Computed values

r2SCAN meta-GGA gives HoH₃ in P3̄c1 (remark: has imaginary modes) a most negative vibrational frequency of the lattice of -255 cm-1.

r2SCAN+rVV10 predicts that Ba₂Sr₂Sb₂S in I4/mmm (remark: has imaginary modes) has a most negative vibrational frequency of the lattice of -37 cm-1, a highest phonon frequency ω_max of 350 cm-1 and a frequency of the highest longitudinal optical (LO) mode at the Γ point of 350 cm-1.

r2SCAN meta-GGA gives InTaO₃ in C2/m (remark: has imaginary modes) a most negative vibrational frequency of the lattice of -43 cm-1 and a highest phonon frequency ω_max of 950 cm-1.

r2SCAN meta-GGA gives Ba3RuO7 in P4/mbm (remark: has imaginary modes) a most negative vibrational frequency of the lattice of -117 cm-1.

r2SCAN+rVV10 gives B₄O₅F₂ in C2/m (remark: has imaginary modes) a most negative vibrational frequency of the lattice of -57 cm-1, a highest phonon frequency ω_max of 1617 cm-1 and a frequency of the highest longitudinal optical (LO) mode at the Γ point of 1617 cm-1.

r2SCAN meta-GGA gives SrLaSi4N7 in P63mc (remark: has imaginary modes) a most negative vibrational frequency of the lattice of -124 cm-1, a highest phonon frequency ω_max of 1083 cm-1 and a frequency of the highest longitudinal optical (LO) mode at the Γ point of 1083 cm-1.

r2SCAN meta-GGA gives AgCuGeF6 in P-31c (remark: has imaginary modes) a most negative vibrational frequency of the lattice of -45 cm-1.

r2SCAN meta-GGA gives Zn₂Ti₃O₈ in C2/m (remark: has imaginary modes) a most negative vibrational frequency of the lattice of -34 cm-1, a highest phonon frequency ω_max of 751 cm-1 and a frequency of the highest longitudinal optical (LO) mode at the Γ point of 751 cm-1.

r2SCAN+U+rVV10 predicts that CrH₂P₃O₁₀·2H₂O in P2/c (remark: has imaginary modes) has a most negative vibrational frequency of the lattice of -27 cm-1, a highest phonon frequency ω_max of 3758 cm-1 and a frequency of the highest longitudinal optical (LO) mode at the Γ point of 3758 cm-1.

r2SCAN+rVV10 gives TaS5 in P21/m (remark: has imaginary modes) a most negative vibrational frequency of the lattice of -86 cm-1 and a highest phonon frequency ω_max of 533 cm-1.

r2SCAN+rVV10 gives CdZnSe₂ in Pnma (remark: has imaginary modes) a most negative vibrational frequency of the lattice of -32 cm-1 and a highest phonon frequency ω_max of 246 cm-1.

r2SCAN+U+rVV10 predicts that FeWO₄Cl in P4/nmm (remark: has imaginary modes) has a most negative vibrational frequency of the lattice of -25 cm-1 and a highest phonon frequency ω_max of 1030 cm-1.

r2SCAN meta-GGA predicts that LaAg₂BiO₂S₂ in P4mm (remark: has imaginary modes) has a most negative vibrational frequency of the lattice of -39 cm-1, a highest phonon frequency ω_max of 516 cm-1 and a frequency of the highest longitudinal optical (LO) mode at the Γ point of 516 cm-1.

r2SCAN meta-GGA predicts that V₂MoO₈ in C2/m (remark: has imaginary modes) has a most negative vibrational frequency of the lattice of -474 cm-1.

r2SCAN+rVV10 gives Tl2TeCl6 in Fm-3m (remark: has imaginary modes) a most negative vibrational frequency of the lattice of -34 cm-1 and a highest phonon frequency ω_max of 305 cm-1.

r2SCAN meta-GGA predicts that BaSnRuO₆ in P3̄1c (remark: has imaginary modes) has a most negative vibrational frequency of the lattice of -64 cm-1 and a highest phonon frequency ω_max of 702 cm-1.